{"formula": "Ba2CuO6Te", "sg": "I4/mmm", "case": "neutral missing oxygen atom (5-fold site), 30-atom cell, from the pure elements", "xc": "r2SCAN meta-GGA", "remark": "doubtful: it includes the strain energy of another functional's geometry", "formation energy [eV]": 2.61}
{"formula": "Al2Ta3W3", "sg": "Pmm2", "xc": "r2SCAN meta-GGA", "crystal density [g cm⁻³]": 14.64, "mean nearest-neighbour (NN) spacing [Å]": 2.599, "unit cell dimension a [Å]": 5.066, "unit cell dimension b [Å]": 5.074, "lattice constant c [Å]": 5.065, "average bond length from Ta to its 14 closest atoms [Å]": 2.946}
{"formula": "YLuS3", "sg": "Cmcm", "xc": "PET-MAD-S 1.6 (machine-learned potential)", "bulk modulus B0 [GPa]": 85}
{"formula": "AgLaMgSi2", "sg": "I-4m2", "case": "neutral silicon-on-magnesium antisite defect, 25-atom cell, from the pure elements", "xc": "GGA-PBEsol", "formation energy [eV]": 0.90}
{"formula": "β-Ge3N4", "sg": "P63/m", "case": "Be substituting for Ge, 1 in 18", "xc": "HSE06 hybrid DFT", "theoretical largest spacing between adjacent energy levels near the Fermi level [eV]": 1.885, "theoretical HOMO-LUMO energy gap ΔEHL [eV]": 0.000, "total spin magnetic moment of the cell [μ_B]": 2, "max. atomic spin moment ms [μ_B]": 0.625}
{"formula": "RhSn", "sg": "P63/mmc", "xc": "r2SCAN+SOC", "electronic density of states near the Fermi level (within about 0.2 eV) [states/eV per atom]": 0.366, "average Fermi velocity [10⁵ m/s]": 8.078}
{"formula": "LaIrPtGa2", "sg": "Cmme", "case": "Sn substituting for Ga (5-fold site), 1 in 12", "xc": "GGA-PBEsol", "electronic density of states near the Fermi level (within about 0.4 eV) [states/eV per atom]": 0.545}
{"formula": "(100)-oriented Bi2Ca3HNa surface", "sg": "Immm", "case": "4.6 Å film", "xc": "GGA-PBEsol", "surface energy γ [J m-2]": 0.66}
{"formula": "CrNNb", "sg": "P4/nmm", "case": "tungsten on the niobium site, 1 in 8", "xc": "LAK", "electronic density of states near the Fermi level (within about 0.4 eV) [states/eV per atom]": 0.380}
{"formula": "S3TeW2", "sg": "C2/m", "case": "2D form, 2 layers", "xc": "HISS", "electron affinity [eV]": 3.24}
{"formula": "(010)-oriented MgN6Sc5 surface", "sg": "C2/m", "case": "4.7 Å film", "xc": "HISS", "work function [eV]": 4.06}
{"formula": "PdNiAu2Sn6", "sg": "P21/c", "case": "(010) surface, 9.6 Å film", "xc": "HSE06 hybrid DFT", "remark": "doubtful: it includes the strain energy of another functional's geometry", "surface energy γ [J m-2]": 0.67}
{"formula": "Al2CoRh", "sg": "Fm-3m", "xc": "GGA-PBEsol", "atomic volume [Å3/atom]": 12.3}
{"formula": "Mo2NbSeTe7Ti", "sg": "Pm", "xc": "mBEEF", "theoretical E_gap [eV]": 0.00}
{"formula": "(10-10)-oriented CaPt2 surface", "sg": "P6_3/mmc", "case": "4.6 Å film", "xc": "r2SCAN+SOC", "theoretical E_gap [eV]": 0.00}
{"formula": "ZrMoS2Te2", "sg": "P3m1", "case": "neutral S vacancy (next to 3 Zr), 24-atom cell, from the pure elements", "xc": "r2SCAN meta-GGA", "remark": "doubtful: it includes the strain energy of another functional's geometry", "formation energy [eV]": 3.25}